Computed values

Formula & Symmetry & Case & Method & Remark & Result \\
\hline
Zr$_3$PtPdNiAl$_3$ & P$\bar{6}$2m & - & TM & - & density of states within about 0.4 eV of the Fermi level 0.488 states/eV per atom \\
TiVO$_4$ & Pmn2$_1$ & using the VWO$_4$ cell parameters & DFT-PBEsol & - & mean distance to the nearest neighbour 1.866 Å; mean distance from the Ti site to its 6 nearest neighbours 1.959 Å \\
AgPd$_2$Zn & P4/mmm & Cmmm starting structure & optB88-vdW & - & density of states within about 0.2 eV of the Fermi level 0.210 states/eV per atom; mean Fermi velocity 7.157 10⁵ m/s; energy relative to the Fm-3m structure 9.54 meV/atom \\
WNiAl & Cmmm & - & SevenNet-l3i5 (machine-learned potential) & doubtful: it relaxed to a cell whose proportions differ from the given one's by over 8% & volume 14 Å³/atom \\
Sn$_3$SeTe$_2$ & I4/mmm & [001] axis strained uniaxially by +0.5% & DFT-r2SCAN & - & energy relative to the unstrained cell 0.278 meV/atom; uniaxial stress, positive in tension 0.608 GPa \\
C$_6$H$_5$FN$_2$ & P$\bar{1}$ & - & DFT (LDA) & - & energy of formation -0.3 eV/atom \\
Sc$_2$AlNbO$_7$ & C2/m & ordered C2/m structure with 100% unlike-atom pairs & DFT-r2SCAN & - & onset of strong absorption (10 per μm) 4.798 eV; reflectance at 589 nm 11.49 %; refractive index at 589 nm 2.025; extinction coefficient at 589 nm 0.000; refractive index at 193 nm 2.361; extinction coefficient at 193 nm 0.925 \\
PbMn2YSi & I4mm & - & MACE-MPA-0 (machine-learned potential) & not the ground state & volume 19 Å³/atom \\
W2Fe3As & P63/mmc & spins parallel & PBEsol+SOC & - & density of states within about 0.4 eV of the Fermi level 1.181 states/eV per atom; largest spin moment on one atom 1.114 μB; largest orbital moment on one atom, in size 0.069 μB \\
LiFe$_3$C & Pm$\bar{3}$m & - & AM05 & - & net moment 1.0 μB/atom \\
NaCdF$_3$ & Pm$\bar{3}$m & - & MS-B86bl & - & mean electron mass 0.48 m_e \\
TlZnSbBr$_6$ & P312 & using the TlCdSbBr$_6$ cell parameters & DFT-HSE06 & - & mean electron mass 0.72 m_e \\